Calculated properties

| compound | symmetry | case | theory | result |
|---|---|---|---|---|
| tetragonal As2 Co2 Na1 | I4/mmm | element: Na | PET-OMat, harmonic, on a structure that the potential relaxed and DFT didn't | lowest zone-center optical phonon frequency (MLIP, imaginary shown as negative) 115 cm⁻¹; ML-potential frequency of the top Gamma-point phonon excluding the LO shift 305 cm⁻¹; lowest vibrational wavenumber among modes that double the unit cell (machine-learned force field, negative when imaginary) 27 cm⁻¹; wavenumber of the largest imaginary mode from a machine-learned force field (written as negative, 0 if absent) 0 cm⁻¹; highest phonon frequency from a machine-learned interatomic potential 316 cm⁻¹; first moment of the normalised phonon DOS from a machine-learned potential 182 cm⁻¹ |
| orthorhombic Ni1 S1 Si1 | Pca21 | - | r²SCAN | net spin moment 0.0 μB per atom |